First-principles data

We ran rev-vdW-DF2 on BuPO3H2 adsorbed on bare W(110) (coverage 0.67 per nm², intact) (remark: the same calculation in r2SCAN+rVV10 missed its lab check; at best metastable, as a reacted form is lower in r2SCAN+rVV10) and found that its adsorption energy (negative if bound) is -1.70 eV. When a Ga atom (bonded to 4 O at 1.85 to 1.87 Å) in amorphous InGaZnO_x (In/Ga/Zn molar ratio 1/1/2) (undefected host, quenched structure no. 3) is calculated with HSE06 on r2SCAN geometries (remark: such values missed their lab check; a learned potential made the glass), the ⁷¹Ga C_Q is -7.2 MHz. We ran HSE06 on an interstitial atom of Se sitting inside the free-standing Janus 2H-WSSe monolayer (remark: the same atoms are lower as another defect; may be a broken-symmetry spin state; such sites, shapes and spins missed their lab check) and found that its total spin moment, charge state -1 is 1 μB and its total spin moment, charge state -2 is 0.0 μB. We ran r2SCAN+rVV10 on the band of the scissor of NH2 bonded to Si (6 modes per cell) on β-phase Si3N4 (10-10) surface with areal densities of 4.5 NH2/nm² and 4.5 NH/nm² (simulation cell of 1.3 nm²) (remark: such values missed their lab check in r2SCAN+rVV10) and found that its lowest harmonic normal-mode frequency within the band is 1581 cm-1 and its highest harmonic frequency in the band is 1605 cm-1. We ran r2SCAN+rVV10 with HSE06 band edges on a lithium dopant on an indium site in zinc-blende InP in F-43m (chemical potentials referenced to the elemental phases) (remark: not checked against measurements) and found that its defect formation energy with E_F halfway between the VBM and CBM is 1.22 eV and its q minimizing the formation energy E_f(q) at E_F = E_g/2 above the VBM is -2 e. We ran r2SCAN on a Zn atom (bonded to 4 O; 2.42 Å from the defect) at interstitial H (charge -1; as H on metal; nearest metals Ga at 1.6 Å, Ga at 2.4 Å, Zn at 2.4 Å, Zn at 2.9 Å and In at 3.2 Å) in amorphous InGaZnO_x (In/Ga/Zn molar ratio 5/1/6) (remark: not checked against measurements; a learned potential made the glass; usually not the lowest form at this charge; without the cell's charged background, about 0.2 eV higher per unit of positive charge; with the core hole its sign may differ) and found that its initial-state Zn 1s core-level binding energy shift relative to the Zn average in the defect-free film is 0.04 eV and its Zn 1s BE shift (initial state only, same atom, defective minus pristine) is -0.05 eV. When a surface Ru atom (bonded to 9 Ru, and to C of the adsorbate; 1.2 Å below the adsorbate-free surface's top heavy atom; one of 3 alike) beside reacted hexafluorobutadiene (split into F (on Ru) and C4F5 (on O and Ru)) on Ru(0001) with a quarter monolayer of atomic oxygen adsorbed at hcp hollows in a (2×2) arrangement (θ = 0.99 nm⁻²) is calculated with r2SCAN on r2SCAN+rVV10 geometries (remark: other products may be lower), the atoms-in-molecules (AIM) charge on Ru in the ground state is 0.12 e, the Bader atomic charge q(Ru) in the core-hole final state, hole charge counted is -0.21 e and the peak-to-peak variation of the initial-state ruthenium 3d5/2 shift among like atoms is 0.06 eV. When YNiSn in Pnma (crystal structure from r2SCAN, cell edges b, a, c in order of increasing length) is calculated with r2SCAN, the Sharvin conductance per unit area through the (001) plane is 0.335 ×10¹⁵ S/m², the Sharvin conductance per unit area through the (100) plane is 0.378 ×10¹⁵ S/m², the Sharvin conductance per unit area through the (010) plane is 0.539 ×10¹⁵ S/m², the Sharvin conductance per unit area through the (110) plane is 0.497 ×10¹⁵ S/m², the Sharvin conductance per unit area through the (101) plane is 0.361 ×10¹⁵ S/m² and the Sharvin conductance per unit area through the (011) plane is 0.506 ×10¹⁵ S/m². When a surface Rh atom (bonded to 9 Rh, and to Cl and Si of the adsorbate; 0.1 Å above the adsorbate-free surface's top heavy atom) beside reacted SiH2Cl2 (split into Cl2Si (on Rh) and 2 × H (on Rh)) on clean Rh(111) surface (θ = 1.01 nm⁻²) is calculated with RPBE ΔSCF on r2SCAN+rVV10 geometries (remark: its lab check passed, but had no case like this; other products may be lower), the E_B(Rh 3d5/2) (E_F = 0, calibrated to one experimental line) is 306.93 eV and the Rh 3d5/2 BE shift from the substrate signal is -0.29 eV. We ran B3LYP-D4/C-PCM with 12 explicit outer waters on [Ru(C2H2N3)(H2O)5]⁺ in aqueous solution (octahedral, singlet, ligand bound by 1 ring N; ligand, in any protonation state: 1,2,4-triazole) and found that its average Ru–N bond distance to the ligand ring is 2.035 Å, its Ru–water bond distance (avg.) is 2.164 Å, its number of solute–outer water hydrogen bonds with the solute as donor is 10 and its n_HB accepted from outer-shell waters is 8. We ran PBE0-D3(BJ)//ωB97X-D3(BJ) on an intermediate formed when CH4 oxidatively adds to W(CO)5 in the gas phase to afford WH(CH3)(CO)5 (singlet state, off-pathway, with both old and new bonds present) (remark: not checked against measurements) and found that its relative enthalpy at 298 K (vs. separated reactants) is -41.1 kJ mol⁻¹. We ran transition-state theory on r2SCAN+rVV10 on the reaction O-H* + Ru(EtCp)2 → O-Ru(EtCp)* + EtCpH (Ru(EtCp)2 = bis(ethylcyclopentadienyl)ruthenium) at a full inhibitor layer of (diethylamino)trimethylsilane (bound by SiMe3(NEt2) + H* → SiC3H9* + C4H11N; 2.8 per nm²) on amorphous SiO2 with 4.1 OH per nm² (1.45 nm² cell, gas at 10 Pa) (remark: not checked against measurements; from a constrained structure, not a true saddle; one patch of a glass that a learned potential made; the final products' energy is unknown; the slab has a lower form; with estimated vibrations) and found that its log10(r_net / s⁻¹) per site at 150 °C, competing reactions neglected is -62.9, its log10(r_net / s⁻¹) per site at 250 °C, competing reactions neglected is -51.5 and its log10(r_net / s⁻¹) per site at 350 °C, competing reactions neglected is -43.8. We ran RPBE//rev-vdW-DF2 on MoH2_ads + H_ads → MoH_ads + H2_ads on the Si termination of hexagonal MoSi2(10-11) (remark: the surface itself rearranges; an adsorbed atom has sunk below the surface; the saddle is only one stage's, and another may be higher; DFT didn't follow the whole path) and found that its reaction barrier referenced to the separately adsorbed reactants is 0.69 eV. When loss of Cl⁺ from gas-phase BCl2(NH2)⁺ leaving neutral BCl(NH2) is calculated with ωB97M-V//ωB97X-D3(BJ) (remark: not checked against measurements), the D(0 K) is 7.67 eV. When SiCH3* dissociation to CH3* + Si* at the Si-terminated NbSi2(10-12) surface is calculated with RPBE//rev-vdW-DF2 (remark: not checked against measurements), the Δ_rE for separately adsorbed species is 0.33 eV. When host-network oxygen near the interface of a-InGa3Zn2O8 covered by a-HfO2 (5.5 Å into the amorphous HfO2 from interface 2, total charge +1, reaction: O-H → H on another O, sought towards the channel's middle) is calculated with r2SCAN + harmonic transition-state theory (remark: one path at one site in one model; only H's modes are counted, with one too many at the saddle; no tunnelling; not checked against measurements), the k_H/k_D for the reverse reaction at 125 °C is 1.0 and the k_H/k_D for the reverse reaction at 400 °C is 1.0.